N-for-O substitution in amorphous Ga-Zn oxide with 5 Ga to every 1 Zn, charge +1, as N bonded to an O, with O bonded to Ga at 1.81 Å, and N bonded to Ga at 1.87 Å, Ga at 1.91 Å; DFT-r2SCAN (remark: a learned potential made the glass); R_O-N: 1.530 Å; highest local vibrational mode frequency of the defect (harmonic, frozen host): 812 cm^-1; net atomic charge of that O from Bader analysis: -0.88 e; net atomic charge of that N from Bader analysis: -0.82 e
N-for-O substitution in amorphous Ga-Zn oxide with 1 Ga to every 2 Zn, charge +1, as N bonded to an O, with O bonded to Ga at 2.03 Å, Zn at 2.04 Å, Zn at 2.22 Å, and N bonded to Ga at 1.98 Å, Ga at 2.00 Å, Zn at 2.09 Å; DFT-r2SCAN (remark: a learned potential made the glass); R_O-N: 1.514 Å; highest local vibrational mode frequency of the defect (harmonic, frozen host): 784 cm^-1; net atomic charge of that O from Bader analysis: -0.90 e; net atomic charge of that N from Bader analysis: -0.90 e